DFT results

## slab model of the orthorhombic Pca21 Hf₀.₅Zr₀.₅O₂ (010) surface (free-standing, 6 cation layers), peroxide-forming O adatoms at a coverage of 2 per 27 Å² on each side, polar axis along [001], Hf and Zr on alternating planes
r²SCAN+rVV10 results
remark: not checked against measurements
surface stress σs parallel to the 5.06 Å side of the cell (+ tensile, − compressive): 2.88 N/m
surface stress f⊥ (perpendicular to the 5.06 Å cell edge, positive for tension): 4.21 N/m
magnitude of the surface shear stress along the 5.06 Å cell edge: 0.83 N/m